Calculated properties

hybrid DFT (HSE06) gives Cr1 Cu3 Se3 Te1 [R3m] an electronic density of states near the Fermi level (within about 0.4 eV) of 0.340 states/eV per atom, a spin polarization around the Fermi energy of 54.19 %, a maximum spin magnetic moment on a single atom of 2.601 μ_B and an enthalpy of mixing ΔH_mix from the P-43m end members CrCu3Se4 and CrCu3Te4 of 0.878 meV atom⁻¹.

mBEEF gives Cu5 Pd1 Sn2 [I4/mmm] an electronic density of states near the Fermi level (within about 0.4 eV) of 0.308 states/eV per atom.

DFT (r2SCAN) predicts that In5 Mg3 Ni4 [P-43m] has an electronic density of states near the Fermi level (within about 0.4 eV) of 0.509 states/eV per atom.

rev-vdW-DF2 predicts that Fe3 Ir1 N1 [Pm-3m] has an electronic density of states near the Fermi level (within about 0.4 eV) of 1.097 states/eV per atom, a spin polarization around the Fermi energy of -21.48 % and a maximum spin magnetic moment on a single atom of 2.306 μ_B.

HSE03 gives Au6 Ga3 Nb2 Ta1 [Cmmm] an electronic density of states near the Fermi level (within about 0.4 eV) of 0.418 states/eV per atom and an enthalpy of mixing ΔH_mix from the P4/mmm end members NbAu2Ga and TaAu2Ga of -1.259 meV atom⁻¹.

r²SCAN+rVV10 gives As1 Se1 [R-3m] an electronic density of states near the Fermi level (within about 0.4 eV) of 0.547 states/eV per atom and a highest Gamma-point phonon wavenumber of the calculated cell of 171.8 cm^-1.

r²SCAN-L gives C6 Ta5 V1 [P-3m1] an electronic density of states near the Fermi level (within about 0.4 eV) of 0.366 states/eV per atom.

r²SCAN+D3(BJ) gives Mo1 S5 Se3 V3 [P3m1] an electronic density of states near the Fermi level (within about 0.4 eV) of 0.200 states/eV per atom, a spin polarization around the Fermi energy of -46.91 % and a maximum spin magnetic moment on a single atom of 0.980 μ_B.

r²SCAN-L predicts that Ge1 Mo8 Si3 [P422] has an electronic density of states near the Fermi level (within about 0.4 eV) of 0.777 states/eV per atom and an enthalpy of mixing ΔH_mix from the I4/mcm end members Mo2Si and Mo2Ge of 6.781 meV atom⁻¹.

BEEF-vdW gives Mo3 Se2 Te6 Zr1 [P3m1] an electronic density of states near the Fermi level (within about 0.4 eV) of 0.329 states/eV per atom.

SOGGA predicts that Ba1 La1 O4 Sr2 [Cm] has an electronic density of states near the Fermi level (within about 0.4 eV) of 0.209 states/eV per atom and an enthalpy of mixing ΔH_mix from the C2/m end members Ba3LaO4 and Sr3LaO4 of 0.860 meV atom⁻¹.

DFT-PBEsol gives O3 S3 Ti4 [C2] an electronic density of states near the Fermi level (within about 0.4 eV) of 0.636 states/eV per atom, a spin polarization around the Fermi energy of -1.16 %, an arithmetic mean of the Voigt and Reuss shear moduli of 52.31 GPa, a modulus of elasticity (Hill average) of 135.2 GPa, a highest Gamma-point phonon wavenumber of the calculated cell of 534.2 cm^-1 and a maximum spin magnetic moment on a single atom of 0.197 μ_B.